First-principles data

According to MACE-MPA-0 (machine-learned potential), KNa2PO4 (I-42m) has an E_form of -2.33 eV atom⁻¹. At the rMS-RPBEl level, Ti4NbCo5 (P4/mmm) (remark: doubtful: it includes the strain energy of another functional's geometry) shows an E_form of -0.37 eV atom⁻¹. At the MS0 level, SrCuGe (P63/mmc) shows an E_form of -0.43 eV atom⁻¹. According to PBEsol, ordered InAs0.8Sb0.2 (R-3m) has an E_form of -0.05 eV atom⁻¹. At the r2SCAN level, Ti3Mo5 (Im-3m) shows an E_form of -0.06 eV atom⁻¹. At the PET-OMat-S (machine-learned potential) level, WSnS4 (Cm) (remark: doubtful: it includes the strain energy of another functional's geometry) shows an E_form of -0.26 eV atom⁻¹. According to LDA, Cd3Hg4S3Se4 (R3m) (remark: doubtful: it includes the strain energy of another functional's geometry) has an E_form of -0.42 eV atom⁻¹. According to LDA, NiCuAl4 (P3m1) (remark: doubtful: it includes the strain energy of another functional's geometry) has an E_form of -0.18 eV atom⁻¹. According to SevenNet-0 (machine-learned potential), Mn2RuPd6 (Fmmm) has an E_form of -0.04 eV atom⁻¹. According to SCAN+rVV10, CaInCl6 (Fm-3m) has an E_form of -1.50 eV atom⁻¹. According to PBEsol, NbZrInAl (P4mm) has an E_form of -0.27 eV atom⁻¹. At the HSE06 level, CaRh3Sn2 (P6/mmm) shows an E_form of -0.71 eV atom⁻¹. At the mBEEF level, YPtPO (P4/nmm) (remark: doubtful: it includes the strain energy of another functional's geometry) shows an E_form of -2.03 eV atom⁻¹. According to SCAN, Pb2GeO4 (lead orthogermanate) (P21/c) (remark: doubtful: it includes the strain energy of another functional's geometry) has an E_form of -1.52 eV atom⁻¹. At the LDA level, Pd3WSSe4 (P3m1) (remark: doubtful: it includes the strain energy of another functional's geometry) shows an E_form of -0.01 eV atom⁻¹. According to HSE06, BaGa2SnO6 (P4/mmm) (remark: doubtful: it includes the strain energy of another functional's geometry) has an E_form of -1.59 eV atom⁻¹. At the PBEsol level, TiTa2NiSi4 (Pmm2) shows an E_form of -0.38 eV atom⁻¹. At the r2SCAN level, ordered HfTa0.5Nb0.5Cr4 (P-4m2) shows an E_form of 0.08 eV atom⁻¹. According to r2SCAN, Sr2Cd3GaSn4 (P-4m2) has an E_form of -0.35 eV atom⁻¹. At the LDA level, BaNiTe2O8 (R-3) shows an E_form of -1.46 eV atom⁻¹. At the r2SCAN level, Mg2ZnGeO4 (C2/m) shows an E_form of -1.97 eV atom⁻¹. According to r2SCAN, Na2AgCuTe2 (P-6m2) has an E_form of -0.59 eV atom⁻¹. At the HSE06 level, ScCoBC (Pm) (Pm order with 33% unlike pairs) (remark: doubtful: it includes the strain energy of another functional's geometry) shows an E_form of -0.20 eV atom⁻¹. At the AM05 level, ordered MgS0.125Se0.875 (P3m1) (remark: doubtful: it includes the strain energy of another functional's geometry) shows an E_form of -1.23 eV atom⁻¹.